DFT results

| Formula | Space group | System | Method | Remark | Result | measured |
|---|---|---|---|---|---|---|
| rhombohedral Br$_6$Li$_2$RbSb | #148 | - | GGA-PBEsol | - | wavenumber of the lowest-lying optical phonon at the Brillouin zone centre (negative if imaginary) 39.64 cm^-1; average electronic part of the relative permittivity 3.471; n$_{avg}$ (long-wavelength limit, mean over directions) 1.863; n$_e$ − n$_o$ -0.272 | - |
| CaC2-type barium dioxide | - | +3.6% [001]/[110] shear strain | GGA-PBEsol | - | wavenumber of the lowest-lying optical phonon at the Brillouin zone centre (negative if imaginary) 161.1 cm^-1; average electronic part of the relative permittivity 3.683; n$_{avg}$ (long-wavelength limit, mean over directions) 1.919 | unstrained BaO2 (I4/mmm): refractive index = 1.775 (at 589 nm, middle principal value) |
| cubic AlO$_6$RuSr$_2$ | #225 | - | GGA-PBEsol | not the ground state | wavenumber of the lowest-lying optical phonon at the Brillouin zone centre (negative if imaginary) 33.20 cm^-1 | - |
| cubic Br$_3$SbSr$_3$ | #221 | - | WC | - | wavenumber of the lowest-lying optical phonon at the Brillouin zone centre (negative if imaginary) 36.94 cm^-1 | - |
| triclinic CdSc$_2$SeTe$_3$ | #1 | - | vdW-DF2 | - | wavenumber of the lowest-lying optical phonon at the Brillouin zone centre (negative if imaginary) 39.82 cm^-1 | - |
| hexagonal Ag$_2$AsBa$_2$Bi | #187 | - | r2SCAN meta-GGA | - | wavenumber of the lowest-lying optical phonon at the Brillouin zone centre (negative if imaginary) 42.05 cm^-1 | - |
| Ni2AgSb | Fm-3m | - | GGA-PBEsol | - | wavenumber of the lowest-lying optical phonon at the Brillouin zone centre (negative if imaginary) 139.7 cm^-1 | - |
| CuFeI4 | I-4 | - | GGA-PBEsol | not the ground state | wavenumber of the lowest-lying optical phonon at the Brillouin zone centre (negative if imaginary) 40.10 cm^-1 | - |